Computed values

rVV10 gives Pt2TiHfSe6Te2 (P1) (remark: doubtful: it relaxed to a cell whose proportions differ from the given one's by over 8%) a DOS within ~0.4 eV of EF of 0.313 states/eV per atom and a ΔE_mix vs. Cm TiPtSe3Te and Cm HfPtSe3Te of 2.766 meV atom⁻¹.

LDA gives CuNi9Nb2 (P4/mmm) a DOS within ~0.4 eV of EF of 0.682 states/eV per atom.

LDA gives a two-dimensional (2D) nanosheet of NbHf2Te6 a DOS within ~0.4 eV of EF of 0.511 states/eV per atom.

PBEsol predicts that a neutral Ti-site vacancy in VTi2Si6 (C222) (36 atoms/cell) has a DOS within ~0.4 eV of EF of 0.405 states/eV per atom.

PBEsol predicts that a neutral Ga vacancy (4-fold site) in Sr2Au4InGa3 (P-4m2) (30-atom cell) has a DOS within ~0.4 eV of EF of 0.462 states/eV per atom.

r2SCAN gives a neutral Sn-site vacancy (next to 12 Pd) in Sn3Au6Pd7 (P4/mmm) (32 atoms/cell) a DOS within ~0.4 eV of EF of 0.397 states/eV per atom.

HISS predicts that Sn2AgAuPd (P3m1) has a DOS within ~0.4 eV of EF of 0.256 states/eV per atom.

r²SCAN+rVV10 gives GaV2C (P6_3/mmc) a DOS within ~0.4 eV of EF of 0.549 states/eV per atom.

PBEsol predicts that a neutral Pd-site vacancy in Pd3Pt3GeSi2 (P3) (27 atoms/cell) has a DOS within ~0.4 eV of EF of 0.223 states/eV per atom.

r2SCAN predicts that a neutral Sb vacancy in Ni3Sb (Pm-3n) (32-atom cell) (remark: doubtful: the average over energy may be far from the value at the Fermi level itself, and can even change the other way) has a DOS within ~0.4 eV of EF of 1.330 states/eV per atom.

TM gives an Ag-on-Ir substitution in Ir4Ca3Si4 (I-42m) (1-in-12 replacement) a DOS within ~0.4 eV of EF of 0.329 states/eV per atom.

HSEsol gives a Co-on-Pd substitution in L12 Cu3Pd (1-in-8 replacement) a DOS within ~0.4 eV of EF of 0.223 states/eV per atom, a spin polarization around the Fermi energy of -3.35 % and a maximum site-projected spin moment of 1.991 μB.

v2-sregTM predicts that a substitutional Ir dopant in aluminum (Al) (I4/mmm) (6.25% Ir-doped) has a DOS within ~0.4 eV of EF of 0.403 states/eV per atom.

r2SCAN predicts that a neutral O interstitial in TiIrP (Pnma) (24-atom cell) has a DOS within ~0.4 eV of EF of 0.340 states/eV per atom.

r2SCAN predicts that Mo2C (P-31m) has a DOS within ~0.4 eV of EF of 0.609 states/eV per atom.

r²SCAN+rVV10 gives WTa2CN2 (P1) a DOS within ~0.4 eV of EF of 0.140 states/eV per atom.

HSE06 predicts that In3Hf5 (P6_3/mcm) has a DOS within ~0.4 eV of EF of 0.615 states/eV per atom.

BEEF-vdW predicts that GaCr3C2 (P6_3/mmc) has a DOS within ~0.4 eV of EF of 0.844 states/eV per atom, a spin polarization around the Fermi energy of 33.99 % and a maximum site-projected spin moment of 1.462 μB.

rVV10 predicts that a Co-on-Ru substitution (site 4 of 9) in Ir5Ru9 (P3m1) (11.1% Co-doped) has a DOS within ~0.4 eV of EF of 0.956 states/eV per atom, a spin polarization around the Fermi energy of -1.46 % and a maximum site-projected spin moment of 1.379 μB.

PBEsol predicts that a Pb-on-Ge substitution in beta-molybdenum digermanide (1-in-18 replacement) (remark: doubtful: the average over energy may be far from the value at the Fermi level itself, and can even change the other way) has a DOS within ~0.4 eV of EF of 0.268 states/eV per atom.

r2SCAN predicts that a neutral Ti-site vacancy (site 1 of 3) in WTiCN (P3) (36 atoms/cell) has a DOS within ~0.4 eV of EF of 0.336 states/eV per atom.

SOGGA11 gives a Sn-on-Ta substitution in MoTa2Ti (Immm) (1-in-18 replacement) (remark: doubtful: the average over energy may be far from the value at the Fermi level itself, and can even change the other way) a DOS within ~0.4 eV of EF of 1.086 states/eV per atom.

optPBE-vdW predicts that a neutral Al-site vacancy in Al2Pd3Y (P6_3/mmc) (36 atoms/cell) has a DOS within ~0.4 eV of EF of 0.464 states/eV per atom.

r²SCAN+SOC gives Sb substituting for Ge (4-fold site) in BaIrGe3 (I4mm) (1 in 15) a DOS within ~0.4 eV of EF of 0.364 states/eV per atom.